- AgIr2HfMg2 [#123]: phonons alone in r2SCAN, at 300 K r2SCAN electron mean free path at 300 K 21.4 nm
- purple plague (AuAl2) [Fm-3m]: DFT (r2SCAN) K_0 119 GPa
- Be3Zn4MgTe8 [#81]: HSEsol calculated electronic band gap 2.8 eV
- RhAlSr2O6 [#225]: DFT (PBEsol) (remark: the magnetic order is undecided) magnetic moment 0.0 μB per atom